crystal & space group & system & theory & remark & result \\
\hline
hexagonal Ta2AlC & P6_3/mmc & silicon substituting for tantalum & optB86b-vdW on r2SCAN geometries & not checked against measurements & solution energy of Si relative to bulk Si and bulk Ta 3.63 eV \\
tetragonal Ti2CN & I4_1/amd & zinc substituting for titanium, ordered phase of the alloy & RPBE on r2SCAN geometries & not checked against measurements & solution energy of Zn relative to bulk Zn and bulk Ti 4.59 eV \\
hexagonal tungsten carbide (WC) & P-6m2 & chromium interstitial & PBEsol on r2SCAN geometries & not checked against measurements & dissolution energy of Cr, referenced to bulk Cr 7.67 eV \\
hexagonal niobium mononitride (NbN) & P-6m2 & silver substituting for nitrogen & optB86b-vdW on r2SCAN geometries & not checked against measurements & solution energy of Ag relative to bulk Ag and N2 11.39 eV \\
hexagonal niobium diboride (NbB2) & P6/mmm & zinc substituting for niobium & RPBE on r2SCAN geometries & not checked against measurements & solution energy of Zn relative to bulk Zn and bulk Nb 3.05 eV \\
added Ag atom in a-Ru50Ti50 & - & seeded in the largest open-volume sites and relaxed, site-averaged & RPBE on r2SCAN geometries & not checked against measurements; a learned potential made the glass; the glass settled further at some sites & E_sol (ref. bulk Ag) 1.22 eV \\
hexagonal vanadium mononitride (VN) & P-6m2 & cadmium substituting for vanadium & optB86b-vdW on r2SCAN geometries & not checked against measurements; a structure wasn't relaxed in its final electronic state & solution energy of Cd relative to bulk Cd and bulk V 6.96 eV \\
hexagonal titanium diboride (TiB2) & P6/mmm & C trapped at a vacancy of B, C with 3 neighboring B, incl. vacancy formation, μ_C from CH4 with H2 released, μ_B from pure B & PBEsol on rescaled r2SCAN geometries & not checked against measurements & solution energy without ZPE correction 2.65 eV; solution energy including r2SCAN zero-point energy 2.11 eV \\
hexagonal zirconium (Zr) & P6_3/mmc & iron on a lattice site & RPBE on r2SCAN geometries & not checked against measurements & dissolution energy of Fe, referenced to bulk Fe 0.90 eV \\
added Hf atom in a-Si3N4 & - & charge state q = 0, lowest-energy site per supercell, averaged over supercells & r²SCAN & not checked against measurements; a learned potential made the glass; the guest binds to a flaw of the glass in some cells & E_sol (ref. bulk Hf) -0.70 eV; solution energy relative to a free Hf atom -7.06 eV \\
hexagonal zirconium diboride (ZrB2) & P6/mmm & calcium substituting for zirconium, rich limits from the elemental reference phases or the onset of spontaneous vacancy formation, neglecting secondary compound phases & RPBE on r2SCAN geometries & not checked against measurements; may not be converged with the cell's size & defect formation energy of dissolved Ca, Zr-rich chemical potentials, bulk Ca reference 2.73 eV; defect formation energy of dissolved Ca, B-rich chemical potentials, bulk Ca reference -0.26 eV \\
cubic purple gold (AuAl2) & Fm-3m & iridium substituting for gold & optB86b-vdW on r2SCAN geometries & not checked against measurements & solution energy of Ir relative to bulk Ir and bulk Au -1.10 eV \\
interstitial Pt impurity in hydrogenated silicon nitride dielectric (amorphous SiN:H, [H] = 20 at.%) & - & q = +4, EF = Eg/2 above the VBM, average of the lowest-energy sites of all cells & DD-PBE0 on r2SCAN geometries & not checked against measurements; the glass is a bond-switching model; charge or spin leaves the guest in some cells; the guest binds to a flaw of the glass in some cells & solution energy relative to a free Pt atom 3.31 eV \\
hexagonal tantalum mononitride (TaN) & P-62m & cadmium interstitial & RPBE on r2SCAN geometries & not checked against measurements; may not be converged with the cell's size; it pushes an atom of N off its site & dissolution energy of Cd, referenced to bulk Cd 11.15 eV \\
tetragonal niobium trialuminide (NbAl3) & I4/mmm & rhodium substituting for niobium, rich limits from the elemental reference phases or the onset of spontaneous vacancy formation, neglecting secondary compound phases & r²SCAN & not checked against measurements & defect formation energy of dissolved Rh, Nb-rich chemical potentials, bulk Rh reference 0.26 eV; defect formation energy of dissolved Rh, Al-rich chemical potentials, bulk Rh reference -1.66 eV \\
a-SiO_x with x = 1.5 (simulation cell: Si44O66) & - & one HF molecule, lowest-energy site in one cell, centered 2.68 Å from the nearest atom of the pristine glass, shortest contact H–O 1.73 Å & rev-vdW-DF2 on r2SCAN+rVV10 geometries & not checked against measurements; the glass is a bond-switching model & solution energy (relative to the free gas, negative if bound) -0.49 eV \\
tetragonal Ru2Al3 & I4/mmm & tantalum substituting for ruthenium & optB86b-vdW on r2SCAN geometries & not checked against measurements & solution energy of Ta relative to bulk Ta and bulk Ru 1.77 eV \\
cubic elemental silver (Ag) & Fm-3m & lanthanum on a lattice site & PBEsol on r2SCAN geometries & not checked against measurements & dissolution energy of La, referenced to bulk La -0.24 eV \\
Ta2N & P-31m & interstitial Cd & optB86b-vdW on r2SCAN geometries & not checked against measurements & dissolution energy of Cd, referenced to bulk Cd 8.63 eV \\
orthorhombic nickel monosilicide (NiSi) & Pnma & niobium substituting for silicon & optB86b-vdW on r2SCAN geometries & not checked against measurements & solution energy of Nb relative to bulk Nb and bulk Si 1.82 eV \\
hexagonal hafnium diboride (HfB2) & P6/mmm & scandium substituting for hafnium & PBEsol on r2SCAN geometries & not checked against measurements; may not be converged with the cell's size & solution energy of Sc relative to bulk Sc and bulk Hf -0.01 eV \\
orthorhombic dimolybdenum carbide (Mo2C) & Pbcn & silicon substituting for carbon, rich limits from the elemental reference phases or the onset of spontaneous vacancy formation, neglecting secondary compound phases & r²SCAN & not checked against measurements & defect formation energy of dissolved Si, Mo-rich chemical potentials, bulk Si reference 2.67 eV; defect formation energy of dissolved Si, C-rich chemical potentials, bulk Si reference 3.18 eV \\
tetragonal Ta4N5 & I4/m & gold interstitial & optB86b-vdW on r2SCAN geometries & not checked against measurements; a lower, disordered structure isn't counted & dissolution energy of Au, referenced to bulk Au 5.85 eV \\
interstitial Sn in amorphous SiOCN containing 11% H & - & charge state q = 0, lowest-energy site per supercell, averaged over supercells & PBEsol on r2SCAN geometries & not checked against measurements; the glass is a bond-switching model & E_sol (ref. bulk Sn) 1.46 eV; solution energy relative to a free Sn atom -2.10 eV \\